Computed values

Q: What does r2SCAN on r2SCAN+rVV10 geometries give for an F atom (bonded to Pt of the surface; one of 2 alike) of reacted XeF2 (split into Xe (on Pt) and 2 × F (on Pt)) on bare Pt(111) (coverage 0.94 per nm²) (remark: other products may be lower)?
A: The net Bader charge of the fluorine atom in the ground state is -0.57 e, the Bader charge on core-ionised F, counting the hole's positive charge is 0.00 e and the gain in QTAIM electron population of the adsorbate due to the core hole (exaggerates the charge transfer) is 0.48.

Q: What does HSE06 (partly with r2SCAN force constants) + T-matrix give for Mg-site Mn in MgO [Fm-3m] (charge +2, 3 unpaired electrons) (remark: not checked against measurements; the defect's scattering is probably a little low; a charged defect's resonance can depend on the cell's size; leaves out scattering by the defect's spin or reorientation)?
A: The lowest resonance frequency in phonon scattering from the phase shifts, including broad resonances is 11 THz.

Q: What does DFT-PBEsol give for Ru randomly substituted for Al in Al [Fm-3m] (5.8 per 100 lattice sites)?
A: The typical Ru–Ru NN distance is 3.75 Å, the typical separation of Ru from its nearest Al neighbour is 2.67 Å and the typical Al–Al NN distance is 2.75 Å.

Task: estimate the PBEsol on HSE06 geometries result for the C-Lu pair (C_O–Lu_Hf) in monoclinic HfO2 (charge 0, spin 1/2, on the O site with 3 Hf at a mean 2.08 Å, about C1 symmetry, nucleus: Lu with 6 O at 2.15 to 2.33 Å, part of the defect, 2.86 Å from the atom with the most spin).
Answer: spin density integrated over the atom's Voronoi cell 0.003 electrons

Task: estimate the HSE06 on r2SCAN geometries result for Se_Ge at the perfect screw dislocation in Ge [Fd-3m] (Burgers vector 1/2⟨110⟩, line along ⟨110⟩, core structure: glide set, reconstructed with a double period, one defect per 16.1 Å of line) (remark: the same calculation in r2SCAN missed its lab check in Si; the clean core has a lower form, which was corrected for; an electronic state is unsure).
Answer: E_bind to the dislocation, positive when bound, E_F at 48% of E_g from the valence band maximum, q_core = 0 and q_bulk = +1 1.37 eV and dislocation binding energy of the defect with charge 0, positive if attractive 1.63 eV

Q: What does HSE06 ΔSCF on r2SCAN+rVV10 geometries give for a C atom (in C4FeO4; bonded to O and Fe; one of 4 alike) of the adsorbed product of the step Fe(CO)5 → Fe(CO)4* + CO on (101) face of alpha-cristobalite SiO2 carrying 4.9 hydroxyls per square nanometre as single silanols (coverage 0.61 per nm²) (remark: not checked against measurements; the product may have lower forms; less sure, as electrons probably drifted into a level that the hole pulls down)?
A: The core-level C 1s binding-energy shift (relative to C bonded to O and Fe in gaseous Fe(CO)5, a mean over 5 such atoms) is -1.56 eV.

Task: estimate the DFT-HSE06 result for the Li-vacancy pair (Li_Zn–V_O) in wurtzite ZnO [P63mc] (charge 0, spin 1/2, about Cs symmetry, nucleus: O with 4 Zn at 1.93 to 1.99 Å, 4.56 Å from the atom with the most spin) (remark: this charge is never the stable one).
Answer: isotropic ¹⁷O HFCC -14.3 MHz, uniaxial hyperfine constant b of the oxygen-17 nucleus (A∥ = a + 2b) -2.75 MHz, ¹⁷O quadrupolar coupling constant C_Q -0.97 MHz, EFG asymmetry (V_xx − V_yy)/V_zz 0.31, spin density integrated over the atom's Voronoi cell 0.018 electrons and s contribution to the site's PAW-sphere spin magnetisation 0.002 electrons

Q: What does LAK ΔSCF on r2SCAN geometries give for an O atom (neighbours Ga at 1.98 Å (which has 5 O), In at 2.11 Å (5 O), In at 2.20 Å (6 O), In at 2.32 Å (6 O)) in amorphous InGaZnO_x (In/Ga/Zn molar ratio 2/1/1) (defect-free, quenched sample 8) (remark: not checked against measurements; a learned potential made the glass)?
A: The O 1s chemical shift in binding energy, referenced to the average of all O sites in the defect-free film is 0.06 eV.

Task: estimate the DFT-PBEsol result for the band of the wag of CH2 bonded to C and Zn (mixed with the rock of CH3 bonded to C; one mode per cell) at the reacting site before the step O-H* + O-ZnEt* → (O)2Zn* + C2H6 (earlier: ZnEt2 binds at O-H and loses Et as C2H6) on amorphous InGaZnO4 with 6.9 OH per nm² (1.2 nm² cell) (remark: not checked against measurements; one small patch, and a learned potential made the glass; rough, from few k-points).
Answer: infrared intensity per cell, sum of the two in-plane polarizations 3.9 km/mol

Task: estimate the G0W0 from r2SCAN + r2SCAN relaxation energies result for an Ag interstitial in YAG (Al5Y3O12) [Ia-3d] (remark: a lower state may be missing; less sure for a partly filled d or f shell; the host's gap may be too narrow; not converged with the cell's size; not checked against measurements).
Answer: E(2+/+) - E_VBM 1.62 eV

Task: estimate the DFT-HSE06 result for Al-site vanadium in AlGa3P4 [P-43m] (an ordered alloy).
Answer: V–P nearest-neighbour bond length for charge -1 2.40 Å and V dopant offset from the lattice site at q = -1 0.14 Å

Task: estimate the DFT-HSE06 result for the Mg-Y pair (Mg_Zr–Y_Zr) in monoclinic ZrO2 [P21/c] (charge 0, spin 1/2, about C1 symmetry, nucleus: O with 3 Zr at 2.07 to 2.14 Å, 2.6 Å from the atom with the most spin).
Answer: ¹⁷O HFC principal value A_ii (lowest in magnitude) -0.12 MHz, ¹⁷O A-tensor eigenvalue of intermediate magnitude -0.21 MHz, ¹⁷O A-tensor eigenvalue of largest magnitude -19.5 MHz and core contribution to the ¹⁷O Fermi contact term 5.24 MHz

Q: What does r2SCAN+rVV10 give for a neutral Al atom on Ge's site in clean (111) surface of germanium in its 2×2 adatom reconstruction (1.66 nm² cell) (remark: this method missed its lab check; may include the trapping of the dopant's carrier)?
A: The E_seg(L6→adatom), negative for favourable segregation is -0.18 eV, the segregation energy from the sixth atomic layer to the top atomic layer (a site that bears an adatom), negative if favourable is -0.03 eV, the energy change on moving the atom from the sixth atomic layer to a threefold top-layer site, negative if favourable is 0.34 eV, the E_seg(6→2), negative = favourable is -0.05 eV and the segregation energy, 6th atomic layer → 3rd atomic layer (negative = favourable) is -0.12 eV.

Q: What does HSE06 on r2SCAN geometries give for an O atom (bonded to 1 In, 1 Ga and 1 Zn at 1.86 to 2.08 Å) in amorphous In-Ga-Zn oxide (In:Ga:Zn = 2:1:2) (defect-free, quenched sample 5) (remark: such values missed their lab check; a learned potential made the glass)?
A: The ¹⁷O quadrupole coupling C_Q (eQV_zz/h) is 6.03 MHz.

Task: estimate the DFT-r2SCAN result for the F-vacancy pair (F_O–V_Ge) in quartz-type GeO2 (charge -1) (remark: such values missed their lab check).
Answer: initial-state Ge 2p core-level binding energy shift relative to the pristine crystal for an atom 3.6 Å from the defect center -0.25 eV, initial-state O 1s core-level binding energy shift relative to the pristine crystal for an atom 3.7 Å from the defect center -0.53 eV, initial-state O 1s core-level binding energy shift relative to the pristine crystal for an atom 3.8 Å from the defect center -0.29 eV, initial-state O 1s core-level binding energy shift relative to the pristine crystal for an atom 4.0 Å from the defect center -0.43 eV, initial-state Ge 2p core-level binding energy shift relative to the pristine crystal for an atom 4.3 Å from the defect center -1.14 eV and initial-state O 1s core-level binding energy shift relative to the pristine crystal for an atom 4.5 Å from the defect center -1.22 eV

Task: estimate the r2SCAN+rVV10 result for the reaction N-H* + N-Al(NH2)2* → (N)2Al(NH2)* + NH3 (condensation; following N-H* + AlMe3 → N-AlMe2* + CH4 and then N-AlMe2* + NH3 → N-AlMe(NH2)* + CH4 and then N-AlMe(NH2)* + NH3 → N-Al(NH2)2* + CH4; the grafted Al is bonded to one N and one NH2 of the surface) on AlN(10-10) surface with one NH2 bonded to each topmost Al atom and one H to each topmost N atom (0.93 nm² cell).
Answer: TS bond length of the new H-N bond 1.29 Å, TS bond length of the new Al-N bond 1.85 Å, TS bond length of the scissile N-H bond 1.36 Å, TS bond length of the scissile Al-N bond 3.53 Å and lower bound for the imaginary frequency ν‡ at the saddle point 1107 cm^-1

Task: estimate the PBEsol on HSE06 geometries result for the B-Mg pair (B_Ga–Mg_Ga) in wurtzite GaN (charge 0, spin 1/2, about C1 symmetry, nucleus: Ga with 4 N at 1.92 to 1.94 Å, 1.93 Å from the atom with the most spin).
Answer: ⁶⁹Ga quadrupole coupling constant 9.61 MHz and spin density integrated over the atom's Voronoi cell -0.001 electrons

Q: What does LC-ωPBE-D3(BJ)/SMD//B3LYP-D4 give for HF2⁻ attack on Si(SiH3)3–Cl (molecular model of silicon after a halogen etch) in water with rupture of the Si–Cl bond (4 further explicit waters, etchant at 1 mol/L, associative path) (remark: this method missed its lab check; rough, as its top isn't a saddle)?
A: The Gibbs energy of activation at 25 °C taken as the largest increase from the reactants or any preceding minimum is 29.4 kJ/mol and the base-10 logarithm of the per-bond Eyring rate in s⁻¹ at 25 °C and an etchant concentration of 1 mol L⁻¹ is 7.6.

Q: What does G0W0@ωB97X-D3(BJ)//ωB97X-D3(BJ) give for gaseous MgCl(NHtBu) (name: (tert-butylamido)chloromagnesium) (remark: not checked against measurements)?
A: The binding energy of occupied level 14 counted down from the HOMO, degenerate levels counted once is 22.4 eV, the binding energy of occupied level 15 counted down from the HOMO, degenerate levels counted once is 22.9 eV, the binding energy of occupied level 16 counted down from the HOMO, degenerate levels counted once is 23.7 eV, the binding energy of occupied level 17 counted down from the HOMO, degenerate levels counted once is 23.8 eV and the binding energy of occupied level 18 counted down from the HOMO, degenerate levels counted once is 27.0 eV.

Task: estimate the HSE06 + one-dimensional multiphonon theory result for the P-C pair (P_C–C_i) in 4H-SiC (on the quasi-cubic site of C, net spin 0 μB at charge +3 and 1 μB at charge +2, in a metastable form at charge +3) (remark: it has rearranged away from the named sites; the pair isn't bound at some charges; the carrier changes its orbital on the way; one vibration describes it poorly; from an extrapolated curve; other routes probably dominate; such values missed their lab check badly, and real capture can be far faster).
Answer: direct multiphonon-emission cross section for conduction-band electron capture at 300 K, q = +3 2.3e-21 cm², direct multiphonon-emission cross section for conduction-band electron capture at 150 K, q = +3 1.9e-21 cm², direct multiphonon-emission cross section for conduction-band electron capture at 450 K, q = +3 4.8e-21 cm², electron trapping coefficient at 300 K via direct multiphonon emission, trap charge state +3 prior to capture 4.5e-14 cm³/s and activation energy of the electron capture cross-section near 300 K, charge state +3 0.03 eV

Task: estimate the DFT-r2SCAN result for an O atom (bonded to 3 Ga; 2.59 Å from the defect) at interstitial H (charge -1; as H on metal; nearest metals Ga at 1.6 Å, Ga at 2.6 Å, Ga at 2.7 Å, Ga at 2.8 Å and Zn at 2.9 Å) in amorphous Ga-Zn oxide (Ga:Zn = 5:1) (remark: such values missed their lab check; a learned potential made the glass; usually not the lowest form at this charge).
Answer: ¹⁷O quadrupole coupling C_Q (eQV_zz/h) 4.08 MHz and electric-field-gradient (EFG) asymmetry η 0.46

Q: What does DFT-r2SCAN give for layered hexagonal phase of GaN containing calcium at 8.33% and zirconium at 8.33% of the cation sites, constrained to stay flat (clamped to the wurtzite phase's (0001) plane at -2% biaxial strain, one quasi-random Ga40Ca4Zr4N48 cell) (remark: not checked against measurements)?
A: The lattice constant a is 3.208 Å and the c-axis lattice constant is 5.576 Å.

Q: What does DFT-r2SCAN give for an extra In atom in amorphous Ta39Al14N47 (relaxed from the largest voids, mean over sites) (remark: a learned potential made the glass)?
A: The q_Bader(In) at the energy minimum is 0.15 e, the Bader volume of In at its equilibrium site is 19.1 Å3, the In magmom, relaxed site is 0 μB and the d_min(In–X) at rest, X = any neighbouring atom is 2.32 Å.

Task: estimate the rev-vdW-DF2 result for the band of the W-C stretch of CH bonded to two C and W (mixed with the symmetric W-C stretch of CH bonded to two C and two W; C-C stretch of CH bonded to two C and W; the lower in wavenumber of 2 such; one mode per cell) at the reacting site after the step RuCp2 → Ru(C5H5)* + C5H5* on bare W(110) (1.1 nm² cell) (remark: such values missed their lab check in r2SCAN+rVV10; the product may have lower forms).
Answer: ν̃_harm 340 cm^-1